DFT results

At the r²SCAN level, ZnCo8Fe14Zr6 [Fm-3m, no. 225] shows a volume per atom of 13.8 Å3/atom.

According to HSE, CoLiK2Br6 [P-3m1, no. 164] has a calculated band gap of 2.44 eV.

According to r2SCAN0, CsCl-type RbBr [Pm-3m] has a calculated band gap of 6.41 eV. In the lab, RbBr (rocksalt, Fm-3m) shows a band gap of 7.4 eV.

According to a learned potential, harmonic, on a structure that the potential relaxed and DFT didn't, ZnLi2O2 [Fdd2, no. 43] has a lowest zone-center optical phonon frequency (MLIP, imaginary shown as negative) of 150 cm⁻¹, a maximum phonon frequency at Γ from a machine-learned interatomic potential (no NAC) of 654 cm⁻¹, a lowest cell-doubling zone-boundary phonon frequency (MLIP, imaginary modes shown as negative) of 98 cm⁻¹, a wavenumber of the largest imaginary mode from a machine-learned force field (written as negative, 0 if absent) of 0 cm⁻¹, a highest phonon wavenumber calculated with a machine-learning force field of 767 cm⁻¹ and a MLIP-predicted mean phonon wavenumber of 391 cm⁻¹.